Calculated properties

Formula  Theory  Remark  Result
face-centered cubic Al(100)/tetragonal SrNb₄O₆(001) junction, lattice match 2  r2SCAN+rVV10  -  ideal work of separation (W_sep) 1.40 J m⁻²; shortest film–substrate distance 1.93 Å; contact potential 1.56 eV
two-layer Zr₂AsTe₂  r2SCAN+rVV10  this method failed a lab check: work of separation  work of adhesion (W_ad) 0.359 J m⁻²
monoclinic As₂S₃(010)/orthorhombic SrZrO₃(001) junction  r2SCAN+rVV10  -  ideal work of separation (W_sep) 0.572 J m⁻²; shortest film–substrate distance 2.84 Å; interface dipole potential -0.122 eV
F-43m CuI(110) on I-42d CuGaS2(110)  r2SCAN+rVV10  -  ideal work of separation (W_sep) 0.309 J m⁻²; shortest film–substrate distance 2.20 Å; interface dipole potential -0.460 eV
rhombohedral PdCoO₂(0001)/orthorhombic SnWO₄(100) junction, lattice match 2  r2SCAN+rVV10  this method failed a lab check: work of separation  ideal work of separation (W_sep) 2.10 J m⁻²
F-43m AgI(100) on P21/c TaON(11-1)  r2SCAN+rVV10  -  ideal work of separation (W_sep) 0.393 J m⁻²; shortest film–substrate distance 2.31 Å; interface dipole potential 0.555 eV
tetragonal Si₃Ge(110) [diamond structure (100)]/orthorhombic SrBi₂Ta₂O₉(100) junction  r2SCAN+rVV10  -  ideal work of separation (W_sep) 3.17 J m⁻²; shortest film–substrate distance 1.64 Å; interface dipole potential 2.31 eV
orthorhombic Rb₂PtS₂(011)/hexagonal MoTe₂(0001) junction  r2SCAN+rVV10  -  ideal work of separation (W_sep) 0.357 J m⁻²; shortest film–substrate distance 3.64 Å; interface dipole potential -1.48 eV